With CCSD(T)//ωB97X-D3(BJ), we obtain for the gas-phase dissociative electron attachment e⁻ + AlCl(SMe) → Al(SMe)⁻ + Cl (remark: not checked against measurements) a thermochemical threshold energy at 0 K of 2.92 eV.

With r2SCAN-D4/SMD//B3LYP-D4, we obtain for the aqueous cleavage of the Si-O bond of Si(OH)F2-OH by OH⁻ (associative attack at 1 molar etchant, with 3 more water molecules included explicitly) (remark: this method missed its lab check; the change with temperature is unreliable) a log10 of the Eyring rate per bond in s⁻¹ (80 °C, 1 mol/L of etchant) of 3.5.

Calculations on an ordered monolayer of the phosphonic acid C8H19O3P (R-PO(OH)2 → RPO3* + H2, R = octyl) on unmodified molybdenum (110) (surface density 4.09 molecules per nm², 2 in each cell) with optB88-vdW on rev-vdW-DF2 geometries (remark: not checked against measurements) yield a reaction energy per molecule (from the uncoated surface and the gas, negative if favourable) of -4.24 eV.

With HSE06 (partly with r2SCAN force constants) + T-matrix and Boltzmann transport, we obtain for substitutional iron on the silicon site in β-silicon nitride (charge state -1, 5 unpaired electrons, free-carrier scattering neglected, defect concentration 1 × 10²⁰ cm⁻³, directionally averaged) (remark: the same calculation in r2SCAN missed its lab check on dopants that give free carriers; the defect's scattering is probably a little low; leaves out scattering by the defect's spin or reorientation; this method makes the pure crystal's conductivity far too high) a lattice thermal conductivity at 300 K (free paths limited by boundaries to 20 nm) of 17.7 W/(m K), a lattice thermal conductivity at 300 K (free paths limited by boundaries to 100 nm) of 33.6 W/(m K) and a lattice thermal conductivity at 300 K (free paths limited by boundaries to 1000 nm) of 59.3 W/(m K).